Simulation summary

crystal; system; method; remark; result
gas-phase reaction ZnMe2 + H2O → ZnMe(OH) + CH4; -; CCSD(T)//PBE0-D3(BJ); not checked against measurements; enthalpy of reaction at 298 K -61.3 kJ/mol
the gas-phase reaction Al(EtCp)(CH3)2 → Al(EtCp) + C2H6; -; PBE0-D3(BJ); not checked against measurements; "enthalpy of reaction at 298 K 53.7 kJ/mol; entropy change of the reaction at 298 K and 1 bar 122 J/(mol K)"
gas-phase reaction Ta(OMe)5 + H2S → Ta(OMe)4(SH) + MeOH; -; PBE0-D3(BJ); not checked against measurements; "enthalpy of reaction at 298 K 11.7 kJ/mol; ΔrS(298 K, 1 bar) 16 J/(mol K)"
gas-phase reaction Al(MeCp)(CH3)2 → Al(CH3)2 + MeCp; -; rev-vdW-DF2//PBE0-D3(BJ); not checked against measurements; enthalpy of reaction at 298 K 301.4 kJ/mol
gas-phase reaction Si3H8 → Si2H6 + SiH2; -; RPBE//PBE0-D3(BJ); not checked against measurements; enthalpy of reaction at 298 K 220.5 kJ/mol
gas-phase reaction Sc(Me-amd)3 → Sc(Me-amd)2(CH3) + CH3NCNCH3; Me-amd: N,N'-dimethylacetamidinate; ωB97M-V//PBE0-D3(BJ); not checked against measurements; enthalpy of reaction at 298 K 277.3 kJ/mol
gas-phase oxygen transfer MoO2(acac)2 + CO → MoO(acac)2 + CO2; acac: acetylacetonate; PW6B95-D3(BJ)//ωB97X-D3(BJ); the same calculation in ωB97M-V missed its lab check on transition metals' reaction enthalpies; ΔH_rxn at 298 K -38.4 kJ/mol
gas-phase reaction Se(NMe2)2 + H2O → Se(NMe2)(OH) + HNMe2; -; ωB97M-V//PBE0-D3(BJ); not checked against measurements; "enthalpy of reaction at 298 K 24.6 kJ/mol; ΔG_rxn at 298 K and 1 bar 14 kJ/mol; ΔG_rxn at 500 K and 1 bar 6 kJ/mol; ΔG_rxn at 700 K and 1 bar -1 kJ/mol"
gas-phase reaction Ti(OMe)3(OtBu) → Ti(OH)(OMe)3 + Me2C=CH2; -; ωB97M(2)//PBE0-D3(BJ); not checked against measurements; enthalpy of reaction at 298 K 79.0 kJ/mol
gas-phase reaction CH3CH2CH2CH3 → 2 C2H5; -; PBE0-D3(BJ); -; "enthalpy of reaction at 298 K 353.1 kJ/mol; entropy change of the reaction at 298 K and 1 bar 211 J/(mol K)"
gas-phase reaction Sn(tBu)(NMe2)3 + NH3 → Sn(NH2)(NMe2)3 + isobutane; -; r2SCAN-D4//PBE0-D3(BJ); not checked against measurements; enthalpy of reaction at 298 K -29.6 kJ/mol
the gas-phase reaction Si(CH3)3(OC(CH3)(CHC(CH3)(O))) → Hacac + Si(CH2)(CH3)2; Hacac: acetylacetone (enol); PBE0-D3(BJ); not checked against measurements; "enthalpy of reaction at 298 K 263.0 kJ/mol; entropy change of the reaction at 298 K and 1 bar 172 J/(mol K)"
gas-phase reaction SbH2(NEt2) → SbH3 + EtN=CHMe; -; ωB97M-V//PBE0-D3(BJ); not checked against measurements; "enthalpy of reaction at 298 K 48.5 kJ/mol; ΔG_rxn at 298 K and 1 bar 0.0 kJ/mol; ΔG_rxn at 500 K and 1 bar -34 kJ/mol; ΔG_rxn at 700 K and 1 bar -68 kJ/mol"
gas-phase reaction IrF4 → IrF3 + F; -; RPBE//PBE0-D3(BJ); not checked against measurements; enthalpy of reaction at 298 K 393.0 kJ/mol
gas-phase reaction WBr6 + H2 → WHBr5 + HBr; -; r2SCAN-D4//PBE0-D3(BJ); not checked against measurements; enthalpy of reaction at 298 K 74.9 kJ/mol
gas-phase reaction SiBr3CH3 → SiBr2CH2 + HBr; -; ωB97M-V//PBE0-D3(BJ); -; enthalpy of reaction at 298 K 331.1 kJ/mol
the gas-phase reaction Ir(CH2CHCH2)(CO)3 → Ir(CO)3 + CH2CHCH2; -; optB88-vdW//PBE0-D3(BJ); not checked against measurements; enthalpy of reaction at 298 K 238.8 kJ/mol
gas-phase reaction Al(OEt)3 + HF → AlF(OEt)2 + EtOH; -; ωB97M(2)//PBE0-D3(BJ); not checked against measurements; enthalpy of reaction at 298 K -45.5 kJ/mol
ligand redistribution SiH2I2(g) + AlH3(g) → SiH3I(g) + AlH2I(g); -; CCSD(T)//ωB97X-D3(BJ); not checked against measurements; ΔH_rxn at 298 K -75.9 kJ/mol
gas-phase reaction Al(C2H5)2(CH3O) → AlH(C2H5)2 + HCHO; -; ωB97M(2)//PBE0-D3(BJ); not checked against measurements; enthalpy of reaction at 298 K 222.2 kJ/mol
gas-phase reaction V(NHtBu)4 → V(NH2)(NHtBu)3 + Me2C=CH2; -; r2SCAN-D4//PBE0-D3(BJ); not checked against measurements; enthalpy of reaction at 298 K 74.4 kJ/mol
the gas-phase reaction NH3 + Si(OH)3(Si(OH)3) → SiH(OH)3 + Si(OH)3(NH2); "second reactant: a molecular model of an oxygen vacancy, which is an Si-Si bond; surface modeled: silica"; ωB97M-V//ωB97X-D3(BJ); not checked against measurements; "ΔH_rxn at 298 K -95.9 kJ/mol; Gibbs free energy of the products relative to the reactants at 100 °C and 1 bar -109.6 kJ/mol; Gibbs free energy of the products relative to the reactants at 200 °C and 1 bar -114.1 kJ/mol; Gibbs free energy of the products relative to the reactants at 300 °C and 1 bar -118.6 kJ/mol; Gibbs free energy of the products relative to the reactants at 400 °C and 1 bar -123.3 kJ/mol"
the gas-phase reaction InMe2(NHiPr) → InHMe2 + HN=CMe2; -; ωB97M-V//PBE0-D3(BJ); not checked against measurements; "enthalpy of reaction at 298 K 94.2 kJ/mol; ΔG_rxn at 298 K and 1 bar 43 kJ/mol; ΔG_rxn at 500 K and 1 bar 6 kJ/mol; ΔG_rxn at 700 K and 1 bar -32 kJ/mol"
gas-phase reaction TaI5 + NH3 → TaI4(NH2) + HI; -; PBE0-D3(BJ); not checked against measurements; "enthalpy of reaction at 298 K 20.4 kJ/mol; ΔrS(298 K, 1 bar) 7 J/(mol K)"